{"compound": "wurtzite GaN", "space_group": "P63mc", "system": "Ca on Ga's site next to Fe on Ga's site, charge -1, spin 5/2, about Cs symmetry, nucleus: Ga with 4 N at 1.90 to 1.96 Å, 3.21 Å from the atom with the most spin, mean of 2 alike", "method": "PBEsol on HSE06 geometries", "nuclear quadrupole coupling constant (NQCC) of gallium-69 [MHz]": -8.86, "spin density integrated over the atom's Voronoi cell [electrons]": 0.022}